With HSE06-D3(BJ)//r2SCAN+rVV10 with a ωB97M-V cluster correction, we obtain for the reaction N-H* + GaMe3 → N-GaMe2* + CH4 (first ligand exchange) on α-cristobalite SiO2(101) with a surface NH2 density of 4.9 nm⁻² (1.63 nm² supercell) (remark: not checked against measurements; the surface is metastable, as it has a lower form) a reactant adsorption energy (negative if bound) of -1.15 eV, an energy of the separated products relative to the separated reactants of -1.13 eV, an E(adsorbed products before desorption) − E(separated reactants) of -1.35 eV and a desorption energy of the gas-phase product of 0.22 eV.